First-principles data

At the rev-vdW-DF2 level, H₂ on CO/Ir(111) at a precoverage of 7.8 CO/nm² (cell cross-section 1.03 nm^2) shows a length of the H–H bond in the adsorbed state of 0.75 Å.
According to rev-vdW-DF2, the band of the C-C stretch of CH2 bonded to C and Si (mixed with the rock of CH3 bonded to C; C-C stretch of CH3 bonded to C; one mode per cell) at the reacting site after the step Si-H* + Si(nPr)(OMe)3 → Si-Si(nPr)(OMe)2* + MeOH on Si(100)-(2×1) with the dangling bond of each dimer atom saturated by H (supercell cross-section 1.2 nm²) (remark: the product may have lower forms) has an average length of the stretching bonds of 1.533 Å.
According to r²SCAN+rVV10 on rescaled r²SCAN geometries, a Pᵢ center in ZrSi₂ (No. 63) (P_Si plus the kicked-out Si atom, p_PH₃ = p_H₂ = 1 bar, competing compounds not considered) (remark: not checked against measurements) has a log10 of the equilibrium concentration of dissolved P in atoms per host atom at 100 °C of -36.3, a log10 of the equilibrium concentration of dissolved P in atoms per host atom at 400 °C of -19.7 and a log10 of the equilibrium concentration of dissolved P in atoms per host atom at 800 °C of -11.8.
According to PBEsol on rescaled r²SCAN geometries, O trapped at a vacancy of Ti in TiTaN2 (I41/amd) (O next to 1 Ti and 2 Ta and 3 N) (remark: not checked against measurements; the real crystal is probably full of vacancies, unlike this ideal one) has a vacancy trapping energy of interstitial oxygen neglecting zero-point energy (positive when trapping is favorable) of 1.18 eV and an energy released when the vacancy captures an interstitial O atom (positive if exothermic, with r²SCAN zero-point correction) of 1.19 eV.
According to PBEsol on HSE06 geometries, an O vacancy (charge +2; 1.5 Å into the amorphous SiO2 from the interface at the C face (000-1) of 4H-SiC; nearest its centre are O at 1.8 Å, Si at 2.2 Å and Si at 2.2 Å) in a stack of nitrided SiO₂ layer on the basal faces of 4H-SiC (remark: atoms' shifts narrowly missed their lab check; one small model of the interface) has an initial-state shift in the 1s binding energy of one oxygen atom caused by the defect centered 1.8 Å away of 2.41 eV, a defect-induced chemical shift of the silicon 2p binding energy (initial state, one atom, lower-valued of 2 environments at 2.2 Å from the defect centre) of 1.99 eV, a defect-induced Si 2p XPS binding energy shift in the initial-state approximation for the one atom of the higher-valued of 2 types located 2.2 Å from the center of the defect of 2.11 eV, an initial-state shift in the 1s binding energy of one carbon atom caused by the defect centered 2.6 Å away of 2.00 eV, an initial-state shift in the 1s binding energy of one oxygen atom caused by the defect centered 2.8 Å away of 1.81 eV and an initial-state shift in the 1s binding energy of one oxygen atom caused by the defect centered 2.9 Å away of 1.09 eV.
According to HSE06 on r²SCAN geometries, an O atom (bonded to 2 Ga and 2 Zn; to 1 Ga and 2 Zn without the defect; 3.14 Å from the defect) at an O vacancy (charge +2; the missing O was bonded to 2 Ga and 1 Zn; nearest metals Zn at 1.8 Å, Ga at 2.0 Å, Ga at 2.4 Å, Ga at 3.0 Å and Zn at 3.2 Å) in amorphous gallium zinc oxide with an atomic Ga:Zn ratio of 1:1 (remark: such values missed their lab check; a learned potential made the glass) has a ¹⁷O quadrupolar coupling constant C_Q of 2.51 MHz.
At the harmonic transition-state theory on RPBE//rev-vdW-DF2 level, the reaction H2O2* → 2 OH* on Rh(111) precovered with 2.5 Me-amd per nm² (1.57 nm² cell, Me-amd: N,N'-dimethylacetamidinate) shows a log10(kf/s⁻¹) at 200 °C of 9.9, a log10(kf/s⁻¹) at 300 °C of 10.3, a log10(kf/s⁻¹) at 400 °C of 10.6 and a log₁₀(k_−1/s⁻¹), reverse step, per site with θ = 1 for each reacting adsorbate, T = 300 °C of -8.7.
According to r²SCAN on HSE06 geometries, C on O's site next to C on O's site in beta-Ga2O3 (C2/m) (charge +1, spin 1/2, on the O site with 3 Ga at a mean 1.91 Å and the O site with 3 Ga at a mean 1.91 Å, about Ci symmetry, nucleus: O with 3 Ga at 1.81 to 1.95 Å, 3.36 Å from the atom with the most spin, mean of 2 alike) has a ¹⁷O quadrupolar coupling constant CQ of 6.60 MHz and an atomic spin population (Voronoi partitioning) of 0.017 electrons.